Simulation summary

wurtzite AlN [P63mc], vacancy of N next to interstitial H, charge +1, spin 1/2, about C1 symmetry, nucleus: Al with 4 N at 1.88 to 1.90 Å, 3.02 Å from the atom with the most spin | DFT-HSE06 (remark: this charge is never the stable one) | ²⁷Al quadrupolar coupling constant: -1.97 MHz | ηQ: 0.78 | N↑ − N↓ in the atom's Voronoi cell: 0.006 electrons | PAW-sphere s spin population of the atom: 0.002 electrons | p-orbital spin population in the atom's PAW sphere: 0.002 electrons | d-projected spin magnetization within the atom's PAW sphere: 0.001 electrons
theta-Al2O3 [#12], V_O-V_Al complex, charge +1, spin 1, on the Al site with 4 O at a mean 1.77 Å and the O site with 3 Al at a mean 1.83 Å, about C1 symmetry, nucleus: Al with 6 O at 1.82 to 1.95 Å, part of the defect, 3.57 Å from the atom with the most spin | DFT-HSE06 | ²⁷Al quadrupolar coupling constant: 5.96 MHz | ηQ: 0.51 | N↑ − N↓ in the atom's Voronoi cell: -0.009 electrons | PAW-sphere s spin population of the atom: -0.003 electrons | p-orbital spin population in the atom's PAW sphere: -0.004 electrons | d-projected spin magnetization within the atom's PAW sphere: -0.002 electrons